| formula | space group | case | method | remark | result |
|---|---|---|---|---|---|
| splitting of surface-bound Ta(HCl)(NH)Cl₃ into surface-bound Ta(NH)Cl₃ and HCl on the nitrogen-terminated (101̄1) face of the epsilon phase of TaN | - | - | optB88-vdW//rev-vdW-DF2 | the same calculation in rev-vdW-DF2 missed its lab check; a reactant or product has no intact minimum | energy barrier for the surface reaction from the adsorbed initial state 0.05 eV |
| the aqueous oxidation of the Si-Si bond of Si(SiH3)2(OH)-SiH3 (a cluster model of silicon) by peracetic acid | - | 3 further explicit waters, etchant at 1 mol/L, an alternative to the lowest path found, one-step oxidation | ωB97M-V/SMD//B3LYP-D4 | this method missed its lab check | activation free energy at 25 °C (largest rise from the reactants or any earlier minimum) 98.1 kJ mol⁻¹ |
| free pair of neutral manganese and iron atoms | - | lowest electronic state found, unrestricted calculation | scalar-relativistic r2SCAN | - | expectation value of the S² operator with the atoms 0.2 Å apart 1.36; expectation value of the S² operator with the atoms 0.25 Å apart 1.38; expectation value of the S² operator with the atoms 0.3 Å apart 0.76; expectation value of the S² operator with the atoms 0.35 Å apart 0.77; expectation value of the S² operator with the atoms 0.4 Å apart 0.76; expectation value of the S² operator with the atoms 0.45 Å apart 0.77 |
| the reaction SiH4* → SiH3* + H* on Ni/Si-terminated NiSi(111) precovered with 2.6 Si per nm² | - | 1.16 nm² cell | r2SCAN+rVV10//rev-vdW-DF2 | the same calculation in rev-vdW-DF2 missed its lab check on clean surfaces' barriers; the clean surface's value is doubtful; it binds differently on the clean surface | transition-state destabilization relative to the clean surface, both energies referenced to the gas (positive = less stable) 0.17 eV |
| the gas-phase reaction Al(C2H5)2(MeCp) → Al(C2H5)2 + MeCp | - | - | a collision-limit estimate on r2SCAN-D4//PBE0-D3(BJ) with Lindemann falloff | not checked against measurements | log k upper limit (base 10, k in s⁻¹) at 300 °C and 100 Pa N₂ -7.7 |
| one additional H atom incorporated in an amorphous Ti₄₂Si₈N₅₀ matrix | - | in one cell, at the most stable site, with nearby atoms Si 1.50, Ti 2.19, N 2.40 Å away | r²SCAN | a learned potential made the glass | net Bader charge of the hydrogen atom -0.69 e; estimated partial volume per H atom 2.4 Å³; largest single-atom displacement in the host matrix (species: Ti) 1.26 Å |
| CH₃CNCH₂(ads) → CH₂CNCH₂(ads) + H(ads) on RhAl(110) with mixed Al/Rh termination | - | - | rev-vdW-DF2 | not checked against measurements | reaction energy at infinite separation of the adsorbed species -0.17 eV |
| OH-covered amorphous SiO₂ (4.1 nm⁻²) | - | etch step (*O)2Si(OH)2 + HF(g) → (*O)2SiF(OH) + H2O(g) (HF replacing OH, with a neighbouring group of the surface as the proton's relay), initial Si site coordination: 4 O at 1.60/1.63/1.64/1.64 Å, A_cell = 1.45 nm² | r2SCAN+rVV10 | one patch of a glass that a learned potential made; one site of one small amorphous model; the surface is metastable, as it has a lower form | bond length of the newly formed Si–F bond in the product state 1.58 Å; bond length of the newly formed O–H bond in the product state 0.96 Å |
| the reaction RhH(PF3)3* → RhH(PF3)2* + PF3* on Rh(111) | - | - | harmonic transition-state theory on RPBE//rev-vdW-DF2 | a bond is so stretched that an adsorbate may be little more than its pieces; a ligand is bound by another atom than usual; no saddle was found on the path | log10 of the reverse reaction rate per site in s⁻¹ at unit coverages and 300 °C 7.5 |
| clean TiN(100) | - | tetrakis(dimethylamido)hafnium adsorbed on a full inhibitor layer of acetylacetone (enol) (bound by Hacac → C5H7O2* + ½ H2; 3.4 per nm²), 1.78 nm² supercell | r2SCAN+rVV10 | its electronic state is in doubt | closest Hf···H contact, Hf of the molecule to H of an inhibitor 3.26 Å; Hf height of the precursor above the pristine layer's top heavy atom 3.8 Å; Bader charge of the adsorbate 0.01 e |
| gallium nitride (GaN) | P6₃mc, #186 | wurtzite, (112̄2)[1̄1̄23] shear, all other stress components relaxed | PBEsol | - | shear stress (true) at 21% applied shear strain 18.7 GPa; shear stress (true) at 24.5% applied shear strain 19.6 GPa; shear stress (true) at 26.2% applied shear strain 19.6 GPa; shear stress (true) at 28% applied shear strain 19.6 GPa; shear stress (true) at 31.5% applied shear strain 18.4 GPa |
| transition state of the gas-phase reaction Hf(CH3O)(MeCp)2(CH3) + HOSiH2OSiH2OH → Hf(OSiH2OSiH2OH)(CH3O)(MeCp)(CH3) + MeCpH | - | singlet path; second reactant: a molecular model of a pair of neighbouring silanols; surface modeled: silica; MeCpH: 1-methylcyclopentadiene | ωB97X-D3(BJ) | - | breaking Hf–C bond length 2.57 Å; Mayer bond order of the breaking Hf–C bond 0.81; breaking H–O bond length 1.26 Å; Mayer bond order of the breaking H–O bond 0.35; r_Hf–O (forming bond) 2.15 Å; Hf–O Mayer bond order (forming bond) 0.54 |
| gaseous WHF5 | - | name: pentafluorohydridotungsten | ωB97M-V//ωB97X-D3(BJ) | - | F 2p contribution to the orbital from which the electron is removed in vertical ionisation 38 %; H 1s contribution to the orbital from which the electron is removed in vertical ionisation 37 %; W 5d contribution to the orbital from which the electron is removed in vertical ionisation 18 %; W 6s contribution to the orbital from which the electron is removed in vertical ionisation 4 %; root-mean-square (RMS) radius of the orbital from which the electron is removed in vertical ionization 1.6 Å |
| hydroxylated α-Al₂O₃(0001) surface with 15.3 bridging OH groups per nm² | - | Hf atom (in ClHf; bonded to Cl, and to 3 O of the surface) of the adsorbed product of the step O-H* + (O)2HfCl2* → (O)3HfCl* + HCl (earlier: HfCl4 binds at O-H and loses Cl as HCl, then the grafted group loses Cl as HCl to another O-H), adsorbate coverage of 0.73 per nm² | HSE06 ΔSCF on r2SCAN+rVV10 geometries | its lab check passed, but had no case like this; its calibration, in a metal, may not carry over; the product may have lower forms; less sure for a transition metal in a compound | Hf 4f7/2 core-level binding energy (CLBE, from the surface's pre-adsorption vacuum level, aligned to one measured peak) 20.16 eV |
| Pt substituting for one Ti atom at a depth of 4.7 Å in Si-terminated C54 TiSi₂(111) | - | a < b < c setting | rev-vdW-DF2 | this method missed its lab check on pure metals; the clean surface is partly reconstructed | Pt_Ti defect formation energy with chemical potentials from solid Pt and solid Ti 1.43 eV |
| tantalum hemicarbide (Ta₂C) | P3̄m1, #164 | Ni dissolved, chemical potentials bounded by the elemental phases or spontaneous vacancy formation, competing compounds not considered | RPBE on r2SCAN geometries | the same calculation in r2SCAN missed its lab check | Q (V_Ta mechanism, equilibrium, Ta-rich, from the most stable site) 7.51 eV; activation energy for Ta-vacancy-mediated diffusion at equilibrium under C-rich conditions, referenced to the most stable site 6.52 eV |
| amorphous TiO₂ with 4.1×10¹⁴ OH/cm² | - | reaction O-H* + TiCl4 → O-TiCl3* + HCl at a full inhibitor layer of butanethiol (bound by BuSH + OH* → C4H9S* + H2O; 2.7 per nm²), 1.46 nm² supercell | optB88-vdW//r2SCAN+rVV10 | not checked against measurements; one patch of a glass that a learned potential made | reaction energy before product desorption, relative to the separated reactants -0.76 eV |
| amorphous HfO₂ with 6.7×10¹⁴ OH/cm² | - | reaction MoCl5 → MoCl4* + Cl* at a full inhibitor layer of bis(dimethylamino)dimethylsilane (bound by SiMe2(NMe2)2 + H* → SiC4H12N* + C2H7N; 1.7 per nm²), 1.19 nm² supercell | r2SCAN+rVV10 | not checked against measurements; a higher saddle may lie on the way; an unconfirmed saddle; one patch of a glass that a learned potential made | ETS relative to the separated reactants -0.48 eV; ΔE‡ (from the adsorbed state) 0.31 eV; increase in TS energy caused by the inhibitor, relative to the uninhibited surface, each at its best site 2.09 eV |
| gaseous Si(vinyl)2 | - | name: divinylsilicon | ωB97M-V//ωB97X-D3(BJ) | - | ground-state 2S + 1 value 1 |
| hydroxylated m-ZrO₂(1̄11) slab carrying 4.5 bridging OH per nm² | - | reaction Hf(MeCp)2Me2 → Hf(MeCp)2Me* + Me* (Hf(MeCp)2Me2 = dimethylbis(methylcyclopentadienyl)hafnium), A = 1.33 nm², P = 10 Pa | transition-state theory on optB88-vdW//r2SCAN+rVV10 | r2SCAN+rVV10 missed its lab check on sticking probabilities; with estimated vibrations | base-10 logarithm of the unimolecular rate constant from the adsorbed state in s⁻¹ at 250 °C 5.8 |
| aqueous Si-Ge scission with HF₂⁻ as the etching species (SiH(GeH₃)₂-GeH₃ cluster for SiGe) | - | microsolvated by 3 extra waters, 1 mol/L etchant, associative route | r2SCAN-D4/SMD//B3LYP-D4 | this method missed its lab check; rough, as its top isn't a saddle; ωB97M-V's barriers for Ge and SiGe are far above those from measured etch rates | activation free energy at 25 °C (largest rise from the reactants or any earlier minimum) 92.7 kJ mol⁻¹; log10 of the Eyring rate constant per bond (s⁻¹) at 25 °C and 1 M etchant -3.4 |
| NiAl | Pm-3m | in compression along [100], other stresses relaxed | r²SCAN | past the first instability in r2SCAN | lateral strain in the [010] direction at 24% axial compression 9.0 %; lateral strain in the [010] direction at 26% axial compression 9.8 %; lateral strain in the [010] direction at 28% axial compression 11.0 %; lateral strain in the [010] direction at 30% axial compression 12.7 % |
| wurtzite aluminum nitride | P6₃mc, #186 | substitutional Mo impurity at the Al site, charge state +3, free-carrier scattering neglected, defect concentration 1 × 10²⁰ cm⁻³, T = 300 K, RTA | r2SCAN + T-matrix and Boltzmann transport | this method missed its lab check on dopants that give free carriers; the defect's scattering is probably a little low | cut-off frequency below which phonon modes account for 50% of the lattice heat conduction 2.8 THz; phonon mean-free-path threshold below which 50% of heat conduction occurs 620 nm |
| amorphous indium gallium zinc oxide with an atomic ratio of In:Ga:Zn = 1:3:2 | - | In atom (bonded to 5 O at 2.05 to 2.18 Å), defect-free quenched configuration #2 | HSE06 on r2SCAN geometries | such values missed their lab check, which had only other elements; a learned potential made the glass | C_Q(¹¹⁵In) 190 MHz |
| unimolecular decomposition of ReOCl₂(g) to ReOCl(g) and Cl(g) | - | - | ωB97M-V//ωB97X-D3(BJ) | not checked against measurements | BDE at 0 K 4.30 eV |
| periclase (magnesium oxide) | - | As in an interstitial position | HSE06 | this charge state isn't settled | d_min(As–O), q = +3 1.77 Å; d_min(As–O), q = +1 1.98 Å; d_min(As–O), q = -1 1.78 Å |
| SrZrO₃ perovskite | - | +2% biaxial strain in the (110) film plane, Pnma symmetry | DD-PBE0 on r2SCAN+rVV10 geometries | not checked against measurements | calculated electronic band gap 5.61 eV |
| freestanding (001)-oriented Hf₀.₅Zr₀.₅O₂ thin film 4 cation layers thick, cut from the ferroelectric orthorhombic Pca2_1 phase | - | 1 O²⁻ per 53 Å² in excess on the positive surface with an equal deficit on the negative surface, 1×2 cell, Hf and Zr occupying alternate planes, polar along c | r2SCAN+rVV10 | not checked against measurements; it may have no barrier to the lower form; only metastable | average bond length in cation layer 1 from the positive polar surface 2.058 Å; average bond length in cation layer 2 from the positive polar surface 2.121 Å; average bond length in cation layer 3 from the positive polar surface 2.137 Å; average bond length in cation layer 4 from the positive polar surface 2.072 Å |
| Nb in place of one Al atom 2.8 Å below the Al-terminated RuAl(100) surface | - | - | rev-vdW-DF2 | this method missed its lab check on pure metals | Nb_Al defect formation energy with chemical potentials from solid Nb and solid Al 0.02 eV; solute segregation energy (zero at the corresponding site 5.8 Å deep, negative where this site is more stable) 0.20 eV |
| gaseous SiF2(SH) | - | name: difluoro(sulfanyl)silicon | ωB97M-V//ωB97X-D3(BJ) | - | Si-centred 3s character of the orbital holding the additional electron in the structurally relaxed anion 32 %; Si-centred 3p character of the orbital holding the additional electron in the structurally relaxed anion 31 %; S-centred 3p character of the orbital holding the additional electron in the structurally relaxed anion 22 %; F-centred 2p character of the orbital holding the additional electron in the structurally relaxed anion 10 %; fraction of the excess-electron orbital not spanned by the occupied free-atom shells at the anion equilibrium geometry 5 %; excess-electron orbital RMS radius (optimised anion) 1.9 Å |
| the gas-phase reaction Ta(NtBu)H(NEt2)2 → Ta(NtBu)(NEt2) + HNEt2 | - | - | transition-state theory on CCSD(T)//PBE0-D3(BJ) | not checked against measurements; the saddle lies below the separated products | log10(k∞/s⁻¹) at 200 °C -15.2; log10(k∞/s⁻¹) at 300 °C -9.1; log10(k∞/s⁻¹) at 400 °C -5.2 |
| gaseous AlH2(tBu) | - | name: (tert-butyl)dihydridoaluminium | PBE0-D3(BJ)//ωB97X-D3(BJ) | not checked against measurements | EA_ad 0.47 eV; vertical photodetachment energy of the anion 1.10 eV |